First-principles data

With rev-vdW-DF2, we obtain for the splitting of H2* into 2 H* on IrAl(110) terminated by both Al and Ir, with I precoverage of 4.9 per nm² (1.02 nm² cell) a H-H distance in the transition state (breaking bond) of 1.16 Å, a magnitude of the transition state's imaginary frequency (rigid slab) of 1038 cm-1, a net Bader charge on the adsorbate in the transition state of -0.50 e and a zero-point correction to the forward barrier of -0.01 eV.
With rev-vdW-DF2, we obtain for the reaction H2* → 2 H* on Al-terminated γ-TiAl(110) precovered with 7.3 I per nm² (1.37 nm² cell) (remark: the surface itself rearranges; counts from the reactant's rearranged layer; the search may have missed a lower arrangement of the layer; may include a further rebuilding of the surface; the saddle is mainly another motion than the bond's breaking) a H-H distance in the transition state (breaking bond) of 0.79 Å, a magnitude of the transition state's imaginary frequency (rigid slab) of 360 cm-1, a net Bader charge on the adsorbate in the transition state of -0.14 e and a zero-point correction to the forward barrier of 0.03 eV.